Simulation summary

| Crystal | Space group | System | Method | Remark | Result | measured |
|---|---|---|---|---|---|---|
| Ga3Al3NAs5 | Pmm2, #25 | -0.8% isotropic strain within the (001) plane | optB88-vdW | - | directionally averaged hole effective mass (harmonic mean) 0.138 m₀ | - |
| BaSrZn2O2S2 | Amm2, #38 | - | GGA-PBEsol | - | directionally averaged hole effective mass (harmonic mean) 0.642 m₀ | - |
| GeSi5 | Imm2, #44 | [100], [001] shear strain component = +2.4% | GGA-PBE | - | directionally averaged hole effective mass (harmonic mean) 0.209 m₀; E(ε) − E(0) 2.803 meV atom⁻¹; σ_shear 1.788 GPa | - |
| beta-cesium lead iodide | - | - | GGA-PBE | - | directionally averaged hole effective mass (harmonic mean) 0.239 m₀ | - |
| CrGaO3 | R32, #155 | +0.75% isotropic strain within the (0001) plane | GGA-PBEsol | doubtful | directionally averaged hole effective mass (harmonic mean) 3.613 m₀ | - |
| Lu2Ge2O5 | P-3m1, #164 | - | rev-vdW-DF2 | - | directionally averaged hole effective mass (harmonic mean) 1.820 m₀ | - |
| Zn3InGaO6 | R3m, #160 | - | DFT-LDA | - | directionally averaged hole effective mass (harmonic mean) 0.508 m₀ | - |
| cinnabar-type mercury selenide | - | at the lattice parameters of HgS | GGA-PBEsol | - | directionally averaged hole effective mass (harmonic mean) 0.564 m₀ | unstrained HgSe (zinc blende, F-43m): hole mass = 0.78 m_e (single value) |
| Sb2OTe2 | - | freestanding sheet, strained +1.5% along both in-plane axes | PBE+D3(BJ) | - | directionally averaged hole effective mass (harmonic mean) 0.486 m₀ | - |
| GaAl3O6 | Cm, #8 | - | GGA-PBE | - | directionally averaged hole effective mass (harmonic mean) 3.958 m₀ | - |
| PbSnSTe | R3m, #160 | - | GGA-PBEsol | doubtful: the gap is so narrow that the bands may be inverted | directionally averaged hole effective mass (harmonic mean) 0.099 m₀ | - |
| Mg3PCl3 | Pm-3m | - | r²SCAN | doubtful | directionally averaged hole effective mass (harmonic mean) 0.713 m₀ | - |